Simulation summary

| Compound | Space group | Case | Functional | Remark | Result |
|---|---|---|---|---|---|
| Sc4Ni2GaGe4 | C2/m | - | DFT-PBEsol | - | volume 16.3 Å³/atom |
| Hf3Fe2In | P4/mmm | - | PET-OMat-S (machine-learned potential) | - | bulk modulus 116 GPa |
| CuPt-ordered In2PAs | - | Zn dopant on an In site (next to 3 As and 1 P), on 1 of 14 sublattice sites | DFT-PBEsol | - | substitution energy 0.51 eV |
| tetragonal Ta5Mo4Ni(110) surface | P4/mmm, #123 | 6.8 Å thick film | BEEF-vdW | - | density of states within about 0.2 eV of the Fermi level 1.058 states/eV per atom |
| Mg2ZnSi | - | (010)-oriented film, ca. 8 Å thick, in the ordered crystal's own setting, outermost Mg sites occupied by Cd | DFT-PBEsol | - | density of states within about 0.2 eV of the Fermi level 0.428 states/eV per atom |
| orthorhombic NbVMo3(001) surface | Cmcm, #63 | 8.8 Å thick film | DFT-PBEsol | - | density of states within about 0.2 eV of the Fermi level 0.769 states/eV per atom |
| rhombohedral VHf2TaC4 | R-3m, #166 | - | PET-OMAD-S (machine-learned potential) | - | lowest optical phonon at the zone centre (negative if imaginary) 103.7 cm⁻¹ |
| monoclinic Sr2Au2Sb | C2/m, #12 | neutral Sb-on-Au antisite defect, 30 atoms per supercell | HSEsol | - | density of states within about 0.4 eV of the Fermi level 0.322 states/eV per atom |
| thortveitite-type Y2Si2O7 | - | Hf dopant on an Y site, on 1 of 6 sublattice sites | hybrid DFT (HSE06) | - | theoretical widest gap near the Fermi level 5.303 eV; theoretical gap between filled and empty levels 1.012 eV; net spin moment of the cell 1 μB; largest spin moment on one atom 0.595 μB |
| trigonal TiNbNi2Zn2 | P-3m1, #164 | - | DFT-PBEsol | - | bulk modulus 172 GPa |
| IrPt2Ni3Al6 | P4mm | neutral Ir-on-Ni antisite (next to 8 Al), 48-atom cell, from the pure elements | rev-vdW-DF2 | doubtful: it includes the strain energy of another functional's geometry | formation energy -0.48 eV |
| tetragonal NiCu3 | P4/mmm, #123 | neutral Ni-on-Cu antisite defect (next to 12 Cu), Ni-rich limit, 32-atom supercell | BEEF-vdW | doubtful: it includes the strain energy of another functional's geometry | formation energy 0.06 eV |
| trigonal Na3MoCl6 | P-31c, #163 | neutral vacancy on the Na sublattice (site 2 of 2), vs. pure elements, 40 atoms/cell | r2SCAN+rVV10 | - | formation energy 3.62 eV |
| Ba2Ag | - | (100)-oriented film, ~12 Å thick, outermost Ag replaced by Zn | DFT (r2SCAN) | - | density of states within about 0.2 eV of the Fermi level 1.107 states/eV per atom |
| orthorhombic La3Ni3Ge2(110) surface | Cmcm, #63 | 7.8 Å thick film | DFT (LDA) | - | density of states within about 0.2 eV of the Fermi level 0.747 states/eV per atom |
| tetragonal In3AlP4 | I-42m, #121 | neutral Al interstitial, vs. pure elements, 32 atoms/cell | DFT-PBEsol | - | formation energy 2.87 eV |
| hexagonal TiPo(11-20) surface | P6_3/mmc, #194 | 9.3 Å thick film | DFT-PBEsol | - | surface energy 0.79 J/m2 |
| monoclinic Mg2CdHg4Te7 | Cm, #8 | neutral vacancy on the Hg sublattice (site 1 of 4), vs. pure elements, 42 atoms/cell | DFT-PBEsol | - | formation energy 1.66 eV |
| trigonal RbFeS2O8 | P-3, #147 | Cl dopant on an O site (4-fold site), on 1 of 24 sublattice sites | PBEsol+DMFT | not the ground state | largest lasting moment of a d shell in the paramagnet 4.756 μB; largest instantaneous moment of a d shell 4.779 μB |
| tetragonal PtPd9Sn2 | P4/mmm, #123 | Bi dopant on a Sn site, on 1 of 4 sublattice sites | DFT-PBEsol | - | density of states within about 0.4 eV of the Fermi level 0.942 states/eV per atom |
| orthorhombic ZnSiN2 | - | Ta dopant on a Zn site, on 1 of 8 sublattice sites | SCAN+rVV10 | doubtful | net spin moment of the cell 1 μB; largest spin moment on one atom 0.789 μB |
| rhombohedral MgZn4S3Te2(11-20) surface | R3m, #160 | 4.0 Å thick film | HSE03 | - | ionization energy 6.45 eV |
| tetragonal CoPt2Cu(100) surface | I4/mmm, #139 | 7.6 Å thick film | DFT (r2SCAN) | - | surface energy 1.94 J/m2 |
| monoclinic Sn2Ge3 | Cm, #8 | neutral vacancy on the Ge sublattice (next to 3 Ge and 1 Sn), Sn-rich limit, 30-atom supercell | AM05 | doubtful: it includes the strain energy of another functional's geometry | formation energy 0.98 eV |
| trigonal NaLi2AcP2 | P-3m1, #164 | neutral vacancy on the Li sublattice, vs. pure elements, 54 atoms/cell | rev-vdW-DF2 | doubtful: it includes the strain energy of another functional's geometry | formation energy 1.69 eV |
| trigonal Fe2Co | P-3m1, #164 | - | hybrid DFT (HSE06) | - | net magnetic moment 2.47 μB/atom |
| orthorhombic Mg5STe4 | Imm2, #44 | - | DFT (r2SCAN) | - | formation energy -1.15 eV/atom |
| GaBi2 | I4/mmm | (110) surface, 13.2 Å film | hybrid DFT (HSE06) | - | work function 3.98 eV |
| Mg4ZnSe5 | I-4m2 | - | PET-OMat-S (machine-learned potential) | - | volume 26.3 Å³/atom |
| tetragonal KMoPO5Cl | P4/nmm, #129 | Se dopant on a P site, on 1 of 4 sublattice sites | r2SCAN+D3(BJ)-ATM | - | substitution energy 5.98 eV |
| cubic SrTiF6(110) surface | Fm-3m, #225 | 9.1 Å thick film | hybrid DFT (HSE06) | - | theoretical smallest direct gap 5.320 eV |
| hexagonal ScZrIn | P6_3/mmc, #194 | Sn dopant on an In site, on 1 of 12 sublattice sites | DFT-PBEsol | - | substitution energy -0.80 eV |